r²SCAN run on CaAl2 in Imma finished: formation energy per atom = -0.3 eV per atom [experimental value: CaAl2 (Fd-3m): formation enthalpy = -100 kJ/mol]
r2SCAN+rVV10 run on monoclinic Sn₅Se₇ in C2/m, #12 finished: total magnetic moment per atom = 0.0 Bohr magnetons per atom
RPBE run on Zr4PSe5 in C2/m, (100) surface finished: adsorption energy of intact N₂ (RPBE) = -0.19 eV
r²SCAN run on monoclinic Au₆AgMg₃ in P2₁/m, #11 finished: formation energy per atom = -0.4 eV per atom
r²SCAN run on (110) cubic Ga₃Ni₄Si surface in Im3̄m, #229 (remark: on the NiGa side of (110), next to Ni) finished: energy barrier for dissociating gaseous H₂ on the surface (r²SCAN) = 0.392 eV, r2SCAN transition-state energy for H₂ dissociation = 0.39 eV, DFT-r2SCAN energy of side-by-side H₂ dissociation products = -0.08 eV
r2SCAN+rVV10, against HSE06's band edges run on monoclinic Zn₂MgTe₃ in Cc, #9, Cl in an interstitial position finished: donor ionization energy ΔE_D from the conduction band edge = 1.88 eV, acceptor level above the VBM = 0.71 eV, deepest defect level measured from the nearest band edge = 0.71 eV
HSEsol run on monoclinic In₈Ag₈NTe₁₅ in C2, #5 finished: calculated band gap = 0.0 eV
r²SCAN run on (110) orthorhombic Al₂CTe surface in Pna2₁, #33 finished: E_surf = 1.0 J m-2
the study of doping limits (r2SCAN+rVV10, against HSE06's band edges) run on rhombohedral HoSbTe₃ in R3̄m, #166 finished: n-type doping limit (E_CBM − E_F) = 0.55 eV
r2SCAN+rVV10 run on orthorhombic CdLaRbS₃ in Cmcm, #63 finished: total magnetic moment per atom = 0.0 Bohr magnetons per atom
r2SCAN+rVV10 run on orthorhombic InRhSb in Cmce, #64 finished: bulk elastic modulus = 120 GPa
r²SCAN run on (101̄2) hexagonal Hf₅Si₃ surface in P6₃/mcm, #193 finished: work function = 4.0 eV
the study of a molecule's splitting in DFT (r2SCAN, on a path from the gas that only a learned potential relaxed) run on (101̄) monoclinic Ga₄Ta₁₁ surface in P2/m, #10 (remark: on the Ta3Ga side of (10−1)) finished: energy barrier for dissociating gaseous H₂ on the surface (r²SCAN) = 0 eV
r²SCAN run on orthorhombic Hf₁₆Sc₇CaN₁₆ in Fmmm, #69 finished: total magnetic moment per atom = 0.0 Bohr magnetons per atom
r²SCAN run on (110) cubic Cd₃Ti₃O surface in Fd3̄m, #227 finished: E_surf = 0.9 J m-2
r2SCAN+rVV10 run on tetragonal AlIn₂AgAs₂Te₂ in P4̄m2, #115, neutral Ag-site vacancy, in the silver-rich limit finished: energy of formation = 0.1 eV
r²SCAN run on PdTa11N12 in R32, no spin finished: cell volume per atom = 11 Å³/atom
r²SCAN run on (112̄1) hexagonal CdMgHo surface in P6̄2m, #189 finished: E_surf = 1.1 J m-2
r²SCAN run on cubic ScBaO₃ in Pm3̄m, #221 finished: formation energy per atom = -3.1 eV per atom
r²SCAN run on orthorhombic MgSeO₄ in Pnma, #62 finished: formation energy per atom = -1.6 eV per atom [experimental value: MgSeO4 (phase not stated): formation enthalpy = -968.51 kJ/mol (298 K)]
r²SCAN run on cubic Ru₆Ba₄O₁₉ in I23, #197, neutral O-site vacancy finished: ΔM_tot per vacancy = 0.92 Bohr magnetons
r2SCAN+rVV10 run on monoclinic CdMg₂TeSe₂ in Cc, #9 finished: total magnetic moment per atom = 0.0 Bohr magnetons per atom
r²SCAN run on Dy6Mn23 in Fm-3m (remark: 4f levels left out) finished: calculated band gap = 0.0 eV
r²SCAN run on (0001) trigonal SnMgTeO₆ surface in P3̄1c, #163 (remark: may be polar) finished: E_surf = 1.9 J m-2
r2SCAN+rVV10 run on monoclinic Sn₂Mg₂SbP₃ in C2, #5 finished: calculated direct band gap = 1.23 eV
r²SCAN run on orthorhombic Bi₂Ce₃S in Immm, #71 finished: calculated density = 7.51 g/cm3, formation energy ΔE_cp relative to the most competing phases = 76 meV per atom, cohesive energy = 4.74 eV per atom, density of states at the Fermi level = 0.53 per eV per atom
r2SCAN+rVV10 run on Y5SbTe4 in I4/m finished: calculated density = 6.15 g/cm3, formation energy ΔE_cp relative to the most competing phases = 15 meV per atom, cohesive energy = 5.00 eV per atom, density of states at the Fermi level = 0.54 per eV per atom
r²SCAN run on triclinic Ru₁₅NiY₁₆O₄₈ in P1̄, #2 (remark: the magnetic order is undecided) finished: maximum local magnetic moment = 1.54 Bohr magnetons, volume magnetization μ_0M = 0.18 T, min(E_non-FM) − E_FM = -3 meV per magnetic atom
r2SCAN+rVV10 run on monoclinic In₂ZnTeS₃ in P2/m, #10 finished: total magnetic moment per atom = 0.0 Bohr magnetons per atom
HSE06 run on Cd2BeO3 in Cmc21 finished: total magnetic moment per atom = 0.0 Bohr magnetons per atom
optB86b-vdW run on 1T-HfS₂ finished: layer exfoliation energy = 22.5 meV/Å^2
r²SCAN run on (011̄) triclinic Al₁₃Mn₂ surface in P1̄, #2 finished: work function = 4.2 eV